DFT results

We ran HSE06 hybrid DFT on a neutral Sc vacancy (8-fold site) in Sc4NiCu3 (space group P4/mmm) (32-atom cell, from the pure elements) (remark: doubtful: it includes the strain energy of another functional's geometry) and found that its E<sub>f</sub> is 2.58 eV.
We ran HSE06 hybrid DFT on Sr<sub>4</sub>Mg<sub>3</sub> (space group I4/mmm) and found that its calculated E<sub>g</sub> is 0.00 eV.
When Sc<sub>5</sub>RhAu<sub>4</sub> (space group P4/mmm) is calculated with HSE12s, the mean density of states in a window of roughly ±0.2 eV centred on E<sub>F</sub> is 0.500 states/eV per atom.
We ran DFT (PBEsol) on the (100) surface of MgPbS2 (space group C2/m) (5.6 Å film) and found that its ionization potential (IP) is 4.70 eV.